the aqueous cleavage of the Zn-O bond of Zn(OH)(H2O)2-OIn(OH)2(H2O) (a cluster model of an oxide of In, Ga, Zn or Sn, such as IGZO or ITO) by HF, 3 further explicit waters, etchant at 1 mol/L, a path on which the metal first binds the new group
functional: ωB97M-V/C-PCM//B3LYP-D4
remark: this method missed its lab check; the metal has fewer neighbors than in many solids, so may react far more easily than its film; the metal may hold too few waters; ωB97M-V's barriers on metals are below measured ones; forms with a further bridge, which can be much lower, were left out
Gibbs energy barrier at 25 °C (largest rise from the reactants or any minimum reached first): 38.3 kJ/mol
log10 of the Eyring rate per bond in s⁻¹ (25 °C, 1 mol/L of etchant): 6.1